DFT results

compound & theory & remark & adsorption energy relative to the free atom (negative = bound) [eV] \\
\hline
a single Mo adatom on one layer of pseudomorphic Pd on Cu(100) & RPBE & the same calculation in r2SCAN+rVV10 missed its lab check on metal adatoms; the adatom is metastable, as it's lower once it enters or rearranges the surface; the adatom is partly embedded, or the surface buckles under it; functionals disagree on its spin; the added element's arrangement is assumed & -3.188 \\